Simulation summary

Q: What does RPBE-D3(0) on r2SCAN+rVV10 geometries give for a single Se atom on a freestanding h-BN monolayer with one B vacancy (remark: r2SCAN+rVV10 missed the one such barrier measured; only between two bound sites, not for getting free; leaving the opening costs more; partly strain, at r2SCAN+rVV10's lattice constant)?
A: The activation energy for crossing the sheet from the site where it lands is 3.42 eV.